La3CaMg2 in P4/mmm / DFT (PBEsol) / volume: 32.4 Å³/atom